Ni on Ga's site in zinc-blende GaAs (F-43m) (net spin 2 μB at charge -1 and 1 μB at charge -2) was studied in HISS (remark: such barriers missed their lab check, and real ones can be far lower), where its classical capture barrier from the configuration-coordinate curves (electron capture at charge -1) equals 0.07 eV and its Marcus capture barrier (electron capture at charge -1) equals 0.05 eV.